* SrHgAs (P-6m2, hexagonal): LDA calculated bandgap 0.00 eV
* CH3F (P21/c, monoclinic), at 4 GPa: evGW0@r2SCAN (remark: doubtful: the cells may differ in a second way, such as a distortion that only some of them made, so their differences needn't come from the stated change) calculated bandgap 11.68 eV
* MgCd2Hg2Te5 (I-4m2, tetragonal), -2% uniaxial strain parallel to [001]: HSE06 calculated bandgap 1.00 eV
* TaWMo2Se8 (P-6m2): LDA calculated bandgap 0.00 eV
* cubic K2ReCl6, +1.5% uniaxial strain parallel to [001]: GW (G0W0 from r2SCAN) (remark: not the ground state) calculated bandgap 3.76 eV
* Sr2BaAsPO8 (R3m): mBJ calculated bandgap 6.35 eV
* CsBe4P3 (P4/mmm, tetragonal): RS-DDH calculated bandgap 1.49 eV
* BePb3S4 (I-42m, tetragonal), cell parameters taken from BeHg3S4: LDA calculated bandgap 0.00 eV
* Ti2NbCu6 (P6/mmm, hexagonal), at 4.5 GPa: PBEsol calculated bandgap 0.00 eV
* Co6Ga5Ge (Cmmm), spins ferromagnetic: PBEsol calculated bandgap 0.00 eV
* NbCu2 (P6/mmm, hexagonal): OFR2 calculated bandgap 0.00 eV
* Ga6TeSe2S3 (P3m1, trigonal), +1.5% uniaxial strain parallel to [1-100]: LDA calculated bandgap 0.00 eV
* Pd2PtNi5 (Cmmm, orthorhombic): PBEsol calculated bandgap 0.00 eV
* SrMoO3 (Imma), +0.75% uniaxial strain along [001]: HSE12+SOC calculated bandgap 0.00 eV
* HfZrIr2Co2In2 (P-4m2, tetragonal), (001)-plane biaxial strain: -1.6%: HSE03 calculated bandgap 0.00 eV
* HfSTe (Aem2, orthorhombic), shear strain of +2.25% between the [001] and [010] directions: v2-sregTM calculated bandgap 0.00 eV
* grattarolaite (Fe3PO7) (R3m): PBEsol (remark: not the ground state; doubtful: the gap is so narrow that the bands may be crossed or inverted) calculated bandgap 0.13 eV
* Sc2TiInO6 (R3, rhombohedral), at 6 GPa: HSE06 calculated bandgap 0.00 eV
* TiTaCu5Pt (Pmm2), -3.6% biaxial strain in the (001) plane: WC calculated bandgap 0.00 eV
* Ni8AuInSn2 (P3m1, trigonal), at 8 GPa: HSE06 calculated bandgap 0.00 eV
* L12 CoPt3, under uniaxial strain of +1% in the [001] direction, other dimensions fixed: PBEsol calculated bandgap 0.00 eV
* stannite-type Cu2CdGeTe4: r2SCAN calculated bandgap 0.16 eV
* TaSe5 (Cmcm, orthorhombic), at 4.5 GPa: HSE06+D3(BJ) calculated bandgap 0.00 eV
* wurtzite CdO (P63mc), +2% uniaxial strain along [11-20]: HSE06 calculated bandgap 1.11 eV [observed: unstrained CdO (Fm-3m): optical gap 2.3 eV]